Simulation summary

DFT (r2SCAN) run on Ca5Ni3 (102) surface (I4/mcm), nonmagnetic calculation finished: γ_surf = 0.70 J/m2